DFT results

Compound  Space group  Case  Theory  Remark  A_iso(¹⁷⁷Hf) [MHz]  ¹⁷⁷Hf anisotropic hyperfine parameter b (A∥ = a + 2b) [MHz]
HfSiO4  I41/amd  N on O's site next to N on O's site, charge +1, spin 1/2, about C1 symmetry, nucleus: Hf with 7 O at 2.09 to 2.28 Å and 1 N at 2.39 Å, 3.27 Å from the atom with the most spin  PBEsol on HSE06 geometries  a lower, rearranged state exists; the isotropic part lacks core polarization  42.6  5.67